Calculated properties

hydrogen-terminated germanium (110) with one Ge-H bond per top-layer atom, etch step (*Ge)(*GeH)GeCl2 + HCl(g) → (*GeH)GeCl3 + *GeH (HCl breaking the Ge-Ge back bond; once the site has reacted with 1 HCl), in-plane cell area of 1.36 nm² by r²SCAN+rVV10 → length of the new Ge-Cl bond in the product 2.17 Å, length of the new Ge-H bond in the product 1.54 Å